We ran ωB97M-V//r²SCAN+rVV10 on the reaction O-H* + Ru(EtCp)2 → O-Ru(EtCp)* + EtCpH (Ru(EtCp)2 = bis(ethylcyclopentadienyl)ruthenium) at a full inhibitor layer of bis(dimethylamino)dimethylsilane (bound by SiMe2(NMe2)2 + H* → SiC4H12N* + C2H7N; 1.8 per nm²), less one molecule per cell, on amorphous Al<sub>2</sub>O<sub>3</sub> surface with an OH density of 7.2 nm⁻² (1.11 nm² cell) (remark: not checked against measurements; one patch of a glass that a learned potential made; the slab has a lower form) and found that its ΔE, separated reactants → adsorbed products is 0.53 eV and its ΔE, separated reactants → separated products is 1.37 eV.